a-SiO2 with a surface Si-CH3 concentration of 4.1 × 10¹⁴ cm⁻², etch step (*O)2Si(CH3)2 + HCl(g) → (*O)2SiCl(CH3) + CH4(g) (HCl replacing CH3), Si site with initial bond lengths Si-O 1.64, 1.65 Å and Si-C 1.84, 1.85 Å, breaking the 1.84 Å bond, 1.45 nm² cell by transition-state theory on HSE06-D3(BJ)//r2SCAN+rVV10 (remark: r2SCAN+rVV10 missed its lab check on barriers; may include the release of crowding strain; one patch of a glass that a learned potential made; one site of one small amorphous model) → base-10 logarithm of the reaction rate in s⁻¹ per unoccupied site, starting from the gaseous reactant at 1 Torr and 25 °C -25.2, base-10 logarithm of the reaction rate in s⁻¹ per unoccupied site, starting from the gaseous reactant at 1 Torr and 250 °C -13.4, base-10 logarithm of the reaction rate in s⁻¹ per unoccupied site, starting from the gaseous reactant at 1 Torr and 600 °C -7.0, common logarithm of the rate coefficient in s⁻¹ for crossing the barrier from the adsorbed state at 25 °C -21.1, common logarithm of the rate coefficient in s⁻¹ for crossing the barrier from the adsorbed state at 250 °C -7.2, common logarithm of the rate coefficient in s⁻¹ for crossing the barrier from the adsorbed state at 600 °C 0.1
cubic elemental tantalum (Ta) (Im-3m, No. 229), (3 3 -2) surface, stepped surface with (110) terraces, unreconstructed by LDA on rescaled PBEsol geometries (remark: not checked against measurements) → electron work function 4.23 eV
tetragonal moly disilicide (MoSi2) (I4/mmm, No. 139), In substituting for Si by GGA-PBEsol (remark: not checked against measurements) → E_f − E_f,min for In sites, Mo-rich limit bounded by zero native defect formation energy 0.00 eV, E_f − E_f,min for In sites, Si-rich limit bounded by zero native defect formation energy 1.89 eV, defect formation energy relative to the lowest-energy In site, with chemical potentials halfway between their extremes 0.00 eV
orthorhombic elemental potassium (K) (Cmcm, No. 63), c > b > a by r2SCAN + Boltzmann transport with electron-phonon scattering (remark: this method missed its lab check on Hall coefficients for a constant mean free path; in the main functional it relaxed into a higher symmetry) → initial slope dρ_H/dB of the ordinary Hall resistivity for B ∥ a at 295 K (negative if electron-like) -4.80 ×10⁻¹⁰ m³/C, ordinary low-field Hall coefficient R_H for B ∥ b at 295 K (negative for electrons) -4.80 ×10⁻¹⁰ m³/C, normal Hall coefficient at 295 K in a weak magnetic field parallel to c (negative for n-type conduction) -4.80 ×10⁻¹⁰ m³/C, direction-averaged initial slope dρ_H/dB of the ordinary Hall resistivity at 295 K (negative if electron-like) -4.80 ×10⁻¹⁰ m³/C, phonon-limited Hall mobility at 295 K from direction-averaged transport coefficients 150 cm²/(V s)
4H-SiC(0001), with one OH on each top Si atom, reaction O-H* + MoOCl4 → O-MoOCl3* + HCl, 0.98 nm² cell, gas at 10 Pa by transition-state theory on r2SCAN+rVV10 (remark: not checked against measurements; on the hexagonally stacked one of this polytype's two terraces) → Arrhenius activation energy for product desorption into the gas phase at 250 °C 0.23 eV, log10 of the product desorption prefactor in s⁻¹ (250 °C) 14.8, log10 of the rate coefficient for desorption of the gaseous product in s⁻¹ at 250 °C 12.6
Co (P63/mmc), randomly placed interstitial N atoms, 6.2 per 100 lattice sites, begun with parallel moments by LDA on PBEsol geometries → average magnitude of the atomic magnetic moments 1.30 μB, largest absolute magnetic moment on any atom 1.66 μB
AlCl3/Ir(111), clean surface, undissociated, 0.98 molecules/nm² by vdW-DF2 → shortest bond from adsorbate Al to surface Ir 2.50 Å
the gas-phase addition MoO2Cl2 + BH3 → MoH(O)(BH2O)Cl2 by ωB97X-D3(BJ) → entropy change at 298 K and 1 bar from the separated reactants to the singlet activated complex of step 2 of 2 -143.5 J/(mol K), zero-point energy contribution to the transition-state enthalpy relative to the separated reactants (singlet pathway, step 2 of 2) 10.2 kJ/mol